{"formula": "titanium at the Σ3 (111)[1-10] symmetric tilt grain boundary in fcc rhodium", "case": "substituting for Rh 2.2 Å from the boundary plane, one solute atom per 0.75 nm²", "xc": "r2SCAN", "remark": "this method missed its lab check", "impurity segregation energy with respect to the substitutional position in bulk Rh (negative = attractive) [eV]": -0.10}